DFT results

1. β-Ga₂O₃, point defect Mo(Ga), at the Ga site with 6 O neighbors (average distance 2.00 Å), spin moment 2 μB in the +1 charge state and 3 μB in the 0 charge state: DD-r2SCAN (remark: such values missed their lab check) free-to-bound emission linewidth at 0 K (electron capture in charge state +1) 0.61 eV